Calculations on a pair made of a barium-on-hafnium substitution and the copper interstitial in monoclinic HfO2 (#14) (charge 0, spin 1/2, about C1 symmetry, nucleus: Cu with 4 O at 1.90 to 1.93 Å and 2 Hf at 2.55 to 2.56 Å, part of the defect and with the most spin) with r2SCAN on HSE06 geometries yield a Voronoi spin population of the atom of 0.558 electrons.